Calculated properties

RPA@r2SCAN gives Ti3Rh2Cu (P-3m1) a ΔH_f of -0.53 eV per atom.
SevenNet-0 (machine-learned potential) gives NiTiSb2O8 (Cmmm) a softest optical mode frequency at q = 0 (negative if unstable) of 124.9 cm⁻¹.
r2SCAN+rVV10+SOC gives La2Au6Al (P-3m1) (+1.6% uniaxial strain along [0001], other dimensions held) a calculated bandgap energy of 0.00 eV.
MACE-MPA-0 (machine-learned potential) predicts that ZrRuSi (Imm2) has an E − E(Pnma) of 248.7 meV per atom.
optB88-vdW gives AlZn2SbO6 (R3) (on the lattice of ScZn2SbO6) a conduction-band effective mass of 0.19 m_e.
DD-RSH-CAM gives C2Cl4N3P (Cmcm) (at 1.5 GPa) a calculated bandgap energy of 6.86 eV.
rVV10 predicts that Hf3Ta5N8 (Amm2) (remark: doubtful: it includes the strain energy of another functional's geometry) has a ΔH_f of -1.29 eV per atom.
HSEsol predicts that CBr3F3Ge (C2/m) has a conduction-band effective mass of 1.80 m_e.
EAM (force field) predicts that Ni2Pt7 (Fmmm) (remark: without LO-TO splitting) has a maximum zone-center phonon frequency (no LO-TO splitting) of 209 cm⁻¹.
LDA gives CuMo8 (I4/mmm) (+1.5% uniaxial strain along [110]) an average DOS within approximately ±0.2 eV of the Fermi level of 0.792 states/eV per atom.
r2SCAN+D3(BJ) gives Zr3Pt2Se10 (C2/m) a ΔH_f of -1.10 eV per atom.
TASK gives KYS2 (R-3m) (on the lattice of KLaS2) a calculated smallest valence-to-conduction band gap at the same k-point of 4.410 eV.